DFT results

DD-PBE0 on HSE06 geometries predicts that the vacancy-indium pair (V_O–In_Hf) in monoclinic hafnium oxide (charge 0, spin 1/2, on the O site with 3 Hf at a mean 2.08 Å, about C1 symmetry, nucleus: Hf with 6 O at 2.03 to 2.16 Å, 3.86 Å from the atom with the most spin) (remark: this charge is never the stable one; the isotropic part lacks core polarization) has a ¹⁷⁷Hf Fermi contact hyperfine interaction of 59.9 MHz and a dipolar ¹⁷⁷Hf hyperfine coupling constant T (A∥ = a_iso + 2T) of 6.06 MHz.